Computed values

Calculations on W₃Cr₅ (space group P4/mmm) with r2SCAN meta-GGA yield a frequency of the lowest Γ-point optical mode (negative values denote imaginary frequencies) of 74.43 1/cm. With PET-OMat-S (machine-learned potential), we obtain for ZrTiZnIn (space group P4mm) a frequency of the lowest Γ-point optical mode (negative values denote imaginary frequencies) of 94.80 1/cm. Calculations on NaNb3O8 (space group C2/c) with DFT (PBEsol) yield a frequency of the lowest Γ-point optical mode (negative values denote imaginary frequencies) of 72.05 1/cm, a mean high-frequency relative permittivity of 5.483 and a static refractive index n(0) averaged over directions of 2.342. Calculations on AlVO4 (space group F-43m) with B1WC yield a frequency of the lowest Γ-point optical mode (negative values denote imaginary frequencies) of 36.17 1/cm. With DFT-LDA, we obtain for BaAs₂Te₄ (space group R-3m) a frequency of the lowest Γ-point optical mode (negative values denote imaginary frequencies) of 40.58 1/cm. Calculations on Sr₂CN₂F₂ (space group P-3m1) (-1% uniaxial strain along [1-100]) with optPBE-vdW yield a frequency of the lowest Γ-point optical mode (negative values denote imaginary frequencies) of 67.20 1/cm. With DFT (PBEsol), we obtain for Ga₄Al₃PAs₆ (space group R3m) a frequency of the lowest Γ-point optical mode (negative values denote imaginary frequencies) of 36.07 1/cm. With PET-OMat-S (machine-learned potential), we obtain for TiNiSi₄ (space group R-3m) (+1.5% uniaxial strain along [11-20], other dimensions held) a frequency of the lowest Γ-point optical mode (negative values denote imaginary frequencies) of 148.7 1/cm.